[r2SCAN meta-GGA] monoclinic K4HfTiO6 (Cm, monoclinic): electronic part of the relative permittivity at the r²SCAN level = 2.99
[r2SCAN meta-GGA] monoclinic ordered TlI1.5Br0.5 (C2/m, monoclinic): electronic part of the relative permittivity at the r²SCAN level = 6.58
[r2SCAN meta-GGA] tetragonal Ca2TiO4 (P42/ncm, tetragonal): electronic part of the relative permittivity at the r²SCAN level = 4.56
[r2SCAN meta-GGA] NaLi3Zn2Cl8 (P1): electronic part of the relative permittivity at the r²SCAN level = 2.52
[r2SCAN meta-GGA] Li2Pb2Te3 (R-3m): electronic part of the relative permittivity at the r²SCAN level = 11.53
[r2SCAN meta-GGA] La2NI2Cl (Ibam): electronic part of the relative permittivity at the r²SCAN level = 4.74
[r2SCAN meta-GGA] RbCu3Cl4 (I222): electronic part of the relative permittivity at the r²SCAN level = 3.45
[r2SCAN meta-GGA] trigonal CsScW2O8 (P-3m1, trigonal): electronic part of the relative permittivity at the r²SCAN level = 2.84